Calculated properties

When the Ge dangling bond backed by Si_2Ge, with added F, in the interface region of SiO2 on a strain-relaxed Si0.5Ge0.5(001) substrate (0.5 Å into the Si0.5Ge0.5 from interface 2) is calculated with HSE (remark: one site in one model; the site was built around H, so may be tight; a lower structure may be missing; not checked against measurements), the F dissociation energy to an interstitial site 8.8 Å into Si0.5Ge0.5, EF at EV of Si0.5Ge0.5 (positive if bound) is 1.69 eV, the Eb (positive = bound) vs. F_i at 8.8 Å depth in Si0.5Ge0.5, EF = (EV + EC)/2 of Si0.5Ge0.5 is 1.83 eV and the Eb (positive = bound) vs. F_i at 8.8 Å depth in Si0.5Ge0.5, EF = E_CBM of Si0.5Ge0.5 is 0.95 eV.